DFT results

| Crystal | System | Theory | Remark | Result |
|---|---|---|---|---|
| Σ11 (332)[1-10] symmetric tilt grain boundary in L12 Al3Sc | - | DFT (r2SCAN) | not checked against measurements; a lower structure may exist; may depend on the cell's size | work of separation per unit area 2.03 J/m2 |
| Ir_2/TiO₂(110) (rutile, clean surface) | unreacted adsorbed state | DFT-PBEsol | the same calculation in r2SCAN+rVV10 missed its lab check; depends on the slab's thickness | energy of the heaped or upright form less the flat-lying form 1.72 eV |
| aqueous hydrolysis of the Si-N bond of Si(OSiH₃)₃-NHSiH₃ (SiON cluster model) assisted by H₃PO₄ | 3 additional explicit H₂O, etchant at 1 mol L⁻¹, associative reaction path | r²SCAN-D4/SMD//B3LYP-D4 | this method missed its lab check; ωB97M-V's Si-N barriers are far below those from measured etch rates | Gibbs free energy barrier at 25 °C (largest rise from the reactants or any preceding minimum) 64.6 kJ mol⁻¹; log10(k_Eyring/s⁻¹) per bond at 25 °C with 1 mol/L etchant 1.5 |
| intermediate for Si-N bond breaking in wet etching of SiCN by aqueous OH⁻ (cluster model Si(OH)₃-N(CH₃)₂) | 3 further explicit waters, etchant at 1 mol/L, associative path; at this point: adduct | B3LYP-D4/C-PCM | - | Si(central)–N(leaving) bond length 2.149 angstrom |